DFT-r2SCAN run on Ti4Nb3Al9 (P4/mmm), Mg substituting for Ti (site 3 of 3), 1 in 8 finished: substitution energy = 1.2 eV